formula  system  method  remark  minimum non-bonding separation of adsorbate H from surface Zn [Å]  largest adsorption-induced change in H-H bond length [Å]
H2 on hydroxylated wz-ZnO(0001) with 5.6 nm⁻² bridging OH  coverage 0.92 per nm², intact  r²SCAN+rVV10  the slab has an unscreened polarization field  2.86  0.007